Calculated properties

At the r2SCAN level, SrPdZn intermetallic (P-6m2, hexagonal) shows an electron-phonon resistivity at 300 K of 10.2 uOhm cm.